Computed values

When a 2D slab of ZrS2 (same cell size and shape as ZrSe2) is calculated with DFT-PBEsol (remark: without LO-TO splitting), the top zone-centre optical mode is 320 cm⁻¹.